Simulation summary

Task: estimate the transition-state theory on r2SCAN+rVV10 (no better than guessing on published processes) result for the initial uptake of RuO4 after the inhibitor pyrrole (100 Pa; a layer with a one-molecule gap in each cell wherever it stays) on clean TiN(100) vs. amorphous Si3N4 (4.3 NH2/nm², 4.3 NH/nm²) (precursor at 10 Pa) (remark: this method missed its lab check on sticking probabilities; first steps on ideal surfaces, not a film's selectivity; one patch of a glass that a learned potential made; the limits are for a further step that takes 1 s or no time; the slab has a lower form; this approach missed its lab check on selectivity; uptake on Si3N4 is rough; uptake on TiN(100) may be too high).
Answer: lower limit of log10 of the uptake rate on TiN(100) over that on Si3N4 at 150 °C 7.5, lower limit of log10 of the uptake rate on TiN(100) over that on Si3N4 at 250 °C 6.9, lower limit of log10 of the uptake rate on TiN(100) over that on Si3N4 at 350 °C 6.4, upper bound on log10(r_TiN(100)/r_Si3N4) at 150 °C 10.4, upper bound on log10(r_TiN(100)/r_Si3N4) at 250 °C 9.2 and upper bound on log10(r_TiN(100)/r_Si3N4) at 350 °C 8.4

Q: What does r2SCAN-D4/SMD//B3LYP-D4 give for the aqueous cleavage of the Si-O bond of SiF3-OSi(OH)F2 (a cluster model of SiO2) by F⁻ (3 further explicit waters, etchant at 1 mol/L, associative path) (remark: this method missed its lab check)?
A: The G(reactant complex) − G(separated reactants) at 25 °C is -1.9 kJ mol⁻¹, the ΔG for forming the first intermediate, an adduct, from the separate reactants at 25 °C is -47.0 kJ mol⁻¹, the Gibbs free energy of TS2 (Si–F bond formation with H transfer) relative to the separated reactants at 25 °C is -5.7 kJ mol⁻¹, the G_rel of intermediate 2 (adduct, 25 °C, reference: reactants at infinite separation) is -11.9 kJ mol⁻¹, the ΔG(separated reactants → adduct IM3) at 25 °C is -28.4 kJ mol⁻¹ and the G_rel of the product complex (25 °C, reference: infinitely separated reactants) is -49.4 kJ mol⁻¹.

Task: estimate the r2SCAN with HSE06 band edges result for As substituting for N in β-Si3N4 (on the 6h site with 3 Si neighbours at a mean 1.74 Å, in the growth that favours it most, with chemical potentials relative to the elements of -0.09 eV for As and -2.11 eV for N) (remark: not converged with the cell's size; an unsure finite-size correction; not checked against measurements).
Answer: defect formation energy ΔHD,q (q = +4, EF = EV) 2.51 eV and defect formation energy ΔHD,q (q = +3, EF = EV) 2.14 eV

Q: What does DFT (r2SCAN) give for interstitial B in Ni3Al in Pm-3m (most stable site, B next to 6 Ni, B taken from B2H6 with release of H2) (remark: not checked against measurements; run without spin, though r2SCAN would give the crystal moments)?
A: The solution energy without ZPE correction is -0.73 eV and the dissolution energy including zero-point vibrational energy is -1.04 eV.

Task: estimate the HSE06 on r2SCAN geometries result for a Ga atom (bonded to 5 O at 1.84 to 2.09 Å) in amorphous In-Ga-Zn oxide (In:Ga:Zn = 1:2:1) (defect-free, quenched sample 1) (remark: such values missed their lab check; a learned potential made the glass).
Answer: C_Q(⁷¹Ga) -11.8 MHz

Task: estimate the DFT (r2SCAN) result for an O atom (bonded to 3 Ga; 3.81 Å from the defect) at interstitial H (charge -1; as a hydroxyl; nearest metals Ga at 2.4 Å, Ga at 2.4 Å, Ga at 2.5 Å, Ga at 2.8 Å and Ga at 3.2 Å) in Ga2O3 (amorphous) (remark: not checked against measurements; a learned potential made the glass; metals trap two of the electrons, and in HSE06 such forms are almost never as stable as charge +1; includes a lasting rearrangement of the glass; without the cell's charged background, about 0.2 eV higher per unit of positive charge; with the core hole its sign may differ).
Answer: initial-state oxygen 1s core-electron binding energy minus its mean value in the film without defects 0.41 eV and initial-state O 1s core-level binding energy shift relative to the same atom in the defect-free structure -0.19 eV

Task: estimate the PBEsol (partly with r2SCAN force constants) + T-matrix and Boltzmann transport result for Zr substituting for In in ZnInGaO4 in R3m (ordered model, charge +1, no free-carrier scattering, averaged over directions) (remark: the same calculation in r2SCAN missed its lab check on dopants that give free carriers; the defect's scattering is probably a little low; the change in the bonds probably reaches beyond the atoms calculated; the real, disordered material conducts heat much less well).
Answer: defect concentration for a 10% reduction in lattice thermal conductivity at 300 K 2.6e+20 per cm³

Task: estimate the transition-state theory on rev-vdW-DF2//r2SCAN+rVV10 (no better than guessing on published processes) result for the initial uptake of dicarbonyl(cyclopentadienyl)cobalt after the inhibitor bis(dimethylamino)dimethylsilane (100 Pa; a full layer wherever it stays) on bare Ru(0001) surface versus a methylated amorphous SiO2 surface used to model SiOCH, with 2.8 Si-CH3 and 1.4 OH per nm² (precursor at 10 Pa) (remark: this method missed its lab check on sticking probabilities; first steps on ideal surfaces, not a film's selectivity; one patch of a glass that a learned potential made; the slab may have a lower form; this approach missed its lab check on selectivity; uptake on Ru(0001) is rough).
Answer: log10 of the relative uptake rate on Ru(0001) versus SiOCH at 150 °C 15.1, log10 of the relative uptake rate on Ru(0001) versus SiOCH at 250 °C 12.2 and log10 of the relative uptake rate on Ru(0001) versus SiOCH at 350 °C 10.2

Q: What does ωB97X-D3(BJ) give for the transition state of the gas-phase abstraction Al(CH3CH(CH3)O)(CH3)2 + CH3 → Al(CH3CH(CH2)O)(CH3)2 + CH4 (doublet path)?
A: The imaginary frequency ν‡ (absolute value) is 1822 cm-1, the Hirshfeld charge of the first reactant fragment is -0.02 e and the net unpaired spin population on the atoms from the first reactant is 0.52.

Q: What does hybrid DFT (HSE06) give for V_O near the a-HfO2/a-InGa3Zn2O8 interface (4.4 Å into the amorphous HfO2 from interface 1, at a site bonded to 3 Hf) (remark: one site in one model; one charge is only metastable; this method missed its lab check)?
A: The Et − Ev (+1/0), a-InGa3Zn2O8 is 4.50 eV, the (+1/0) charge transition level below the CBM of amorphous InGa3Zn2O8 is -1.64 eV, the Et − Ev (+1/0), a-HfO2 is 3.97 eV and the (+1/0) charge transition level below the CBM of amorphous HfO2 is 1.58 eV.

Task: estimate the binary-encounter-Bethe (BEB) theory on Hartree-Fock orbitals with an ωB97M-V threshold result for gaseous CHFI (name: fluoroiodomethyl radical) (remark: not checked against measurements).
Answer: electron-impact ionization rate constant (Maxwellian EEDF, Te = 2 eV) 3.5e-16 m³/s, electron-impact ionization rate constant (Maxwellian EEDF, Te = 3 eV) 2.4e-15 m³/s, electron-impact ionization rate constant (Maxwellian EEDF, Te = 5 eV) 1.4e-14 m³/s and electron-impact ionization rate constant (Maxwellian EEDF, Te = 10 eV) 6.1e-14 m³/s

Task: estimate the rev-vdW-DF2 result for the reaction Ni(CH3N(CH3)CH2CHN(CH3)CH3)Cl2* → NiCl2* + CH3N(CH3)CH2CHN(CH3)CH3* on Al/Ni-terminated NiAl(110) (remark: the barrier may be far too high, as the path may not begin at the reactant's lowest pose).
Answer: TS Ni···N distance (bond cleavage) 3.47 Å, absolute value of the transition-state imaginary frequency, frozen slab 65 cm-1, transition-state net Bader charge of the adsorbate -1.57 e and ZPE correction to the forward barrier -0.08 eV